First-principles data

According to r²SCAN, the (010) surface plane of Y2IrSi [Amm2, orthorhombic] (6.2 Å film) has a surface formation energy of 1.43 J m⁻².
At the GGA-PBEsol level, the (100) surface plane of CsBi2F7 [Cmmm, orthorhombic] (3.6 Å film) shows a surface formation energy of 0.26 J m⁻².